Computed values

amorphous In-Ga-Zn-O (In:Ga:Zn = 2:1:1), Ga atom (bonded to 4 O; to 5 O without the defect; 3.55 Å from the defect) at an O vacancy holding two H (charge +2; as one H on metal and a hydroxyl; the missing O was bonded to 2 Ga and 1 Zn; nearest metals Ga at 1.8 Å, Ga at 1.9 Å, Zn at 2.1 Å, Ga at 2.5 Å and Ga at 3.7 Å) by r²SCAN (remark: not checked against measurements; a learned potential made the glass; without the cell's charged background, about 0.2 eV higher per unit of positive charge; with the core hole its sign may differ) -> Ga 1s binding energy shift without final-state effects, relative to the Ga average in the defect-free film -0.27 eV, initial-state Ga 1s core-level binding energy shift relative to the same atom in the defect-free structure 0.19 eV
gallium zinc oxide (amorphous, 1 Ga per 5 Zn), Zn atom (bonded to 4 O; 3.47 Å from the defect) (the higher in coupling of 2 such) at an O vacancy (charge +2; the missing O was bonded to 4 Zn; nearest metals Zn at 2.1 Å, Zn at 2.3 Å, Zn at 2.3 Å, Zn at 2.4 Å and Zn at 2.9 Å) by LAK on r2SCAN geometries (remark: such values missed their lab check; a learned potential made the glass) -> nuclear quadrupole coupling constant C_Q of ⁶⁷Zn 20.5 MHz